Calculated properties

At the LDA level, a (001) slab of W$_{2}$Mo (No. 69) (d$_{slab}$ = 6.7 Å) shows a density of states within about 0.2 eV of the Fermi energy of 0.894 states/eV per atom.